NaSbTe2 (space group R-3m), neutral Cu interstitial (Cu_i), relative to the pure elements, supercell of 28 atoms; MACE-MPA-0+D3(BJ) (machine-learned potential); ΔE_f 0.8 eV
Pt2SSe3 (space group Cm), neutral S monovacancy (VS), relative to the pure elements, supercell of 36 atoms; PBEsol (remark: doubtful: it includes the strain energy of another functional's geometry); ΔE_f 2.1 eV
ScGa2AlO6 (space group Cm), neutral Ga vacancy (site 2 of 2), 30-atom cell, from the pure elements; r²SCAN (remark: doubtful: it includes the strain energy of another functional's geometry); ΔE_f 9.2 eV
HfTiSi4 (space group Amm2), neutral Si monovacancy (VSi) (site 3 of 4), relative to the pure elements, supercell of 30 atoms; revTPSS (remark: doubtful: it includes the strain energy of another functional's geometry); ΔE_f 1.9 eV
SrAuSi3 (space group I4mm), neutral Si monovacancy (VSi) (5-fold site), relative to the pure elements, supercell of 25 atoms; r²SCAN (remark: doubtful); ΔE_f 1.2 eV
ThAu2Al2 (space group P4/nmm), neutral Au antisite on the Th site (AuTh), relative to the pure elements, supercell of 30 atoms; r²SCAN+D3(BJ)-ATM; ΔE_f 4.1 eV
GaNbS2Se2 (space group Pm), neutral Ga monovacancy (VGa), relative to the pure elements, supercell of 24 atoms; PBE+D3(BJ); ΔE_f 2.3 eV
anti-NiAs-type NbN, neutral Nb monovacancy (VNb), in the nitrogen-rich limit, using a cell of 36 atoms; r²SCAN; ΔE_f -0.4 eV
ZrSSe (space group P-6m2), neutral S monovacancy (VS), relative to the pure elements, supercell of 24 atoms; LDA (remark: doubtful: it includes the strain energy of another functional's geometry); ΔE_f 1.8 eV
ZrO2 (space group P42/nmc), neutral O monovacancy (VO), in the oxygen-rich limit, using a cell of 24 atoms; rSCAN (remark: doubtful: it includes the strain energy of another functional's geometry); ΔE_f 6.4 eV
MgPbSeTe (space group R3m), neutral Se vacancy, 28-atom cell, from the pure elements; LDA (remark: doubtful: it includes the strain energy of another functional's geometry); ΔE_f 2.7 eV
SrHfRu2Si2 (space group P4mm), neutral Si antisite on the Ru site (SiRu), relative to the pure elements, supercell of 24 atoms; PBE; ΔE_f 1.4 eV
LiNO3 (space group R-3c), neutral N antisite on the Li site (NLi), relative to the pure elements, supercell of 40 atoms; PBEsol+D3 (remark: doubtful: it includes the strain energy of another functional's geometry); ΔE_f 9.8 eV
RbCu4S3 (space group P4/mmm), neutral S interstitial, 32-atom cell, from the pure elements; TPSS (remark: doubtful: it includes the strain energy of another functional's geometry); ΔE_f 1.9 eV
W2MoCrN4 (space group P3m1), neutral Mo monovacancy (VMo), relative to the pure elements, supercell of 32 atoms; PBE (remark: doubtful); ΔE_f 0.6 eV
GaAl3PAs3 (space group R3m), neutral As monovacancy (VAs) (site 2 of 3), relative to the pure elements, supercell of 32 atoms; MACE-MPA-0 (machine-learned potential); ΔE_f 3.4 eV
MnS (space group R-3m), neutral Mn vacancy, 28-atom cell, Mn-rich; LDA (remark: doubtful: it includes the strain energy of another functional's geometry); ΔE_f 1.0 eV
Pt5S2Se8 (space group P-3m1), neutral Pt interstitial (Pt_i), relative to the pure elements, supercell of 45 atoms; r²SCAN+rVV10 (remark: doubtful: it includes the strain energy of another functional's geometry); ΔE_f 2.1 eV
Sn3Ge4Si5 (space group P3m1), neutral Si vacancy (site 2 of 5), 36-atom cell, from the pure elements; r²SCAN; ΔE_f 1.5 eV
MgHgZn3S5 (space group Cm), neutral Mg antisite on the Zn site (MgZn) (site 2 of 3), relative to the pure elements, supercell of 30 atoms; LDA (remark: doubtful: it includes the strain energy of another functional's geometry); ΔE_f -1.4 eV
In3P2As (space group P3m1), neutral In antisite on the P site (InP) (site 2 of 4), relative to the pure elements, supercell of 36 atoms; PET-OMAD-S (machine-learned potential); ΔE_f 2.3 eV
orthorhombic LaTaO4, neutral La monovacancy (VLa), relative to the pure elements, supercell of 24 atoms; MACE-MPA-0+D3(BJ) (machine-learned potential); ΔE_f 12.3 eV
In4GaP3As2 (space group Cm), neutral In monovacancy (VIn) (next to 3 As and 1 P), relative to the pure elements, supercell of 30 atoms; PET-OMat-S (machine-learned potential); ΔE_f 3.3 eV
LiHg3 (space group P63/mmc), neutral B interstitial (B_i), +1.2% biaxial (0001) strain, 24-atom supercell, Hg-rich conditions; r²SCAN (remark: doubtful); ΔE_f 2.7 eV
GaAlN2 (space group Pm), neutral N monovacancy (VN) (site 3 of 8), relative to the pure elements, supercell of 32 atoms; PBEsol; ΔE_f 3.9 eV
LaNi2P2 (space group I4/mmm), neutral Ni monovacancy (VNi), relative to the pure elements, supercell of 25 atoms; PBE; ΔE_f 0.8 eV
Al4Sb3P (space group P-42m), neutral Sb interstitial (Sb_i), referenced to the elemental phases, 32 atoms per supercell, biaxial ε_∥ = -1% in (001); PBEsol; ΔE_f 2.9 eV
WMoO6 (space group P4mm), neutral Mo antisite on the W site (MoW), relative to the pure elements, supercell of 32 atoms; PET-OMAD-S (machine-learned potential); ΔE_f 0.9 eV
CdZn3O4 (space group Cm), neutral O monovacancy (VO) (site 5 of 8), relative to the pure elements, supercell of 32 atoms; PBE+D3 (remark: doubtful: it includes the strain energy of another functional's geometry); ΔE_f 3.8 eV
HfTa2Ge6 (space group C222), neutral Ge monovacancy (VGe) (next to 5 Ge, 3 Hf and 2 Ta), relative to the pure elements, supercell of 36 atoms; PET-OMat-S (machine-learned potential); ΔE_f 1.5 eV
SnGe (space group P3m1), neutral Cu interstitial (Cu_i), in the germanium-rich limit, using a cell of 24 atoms; LDA; ΔE_f 1.6 eV
ZrWN2 (space group P-6m2), neutral N monovacancy (VN) (next to 3 W and 2 Zr), relative to the pure elements, supercell of 32 atoms; PBEsol; ΔE_f 1.7 eV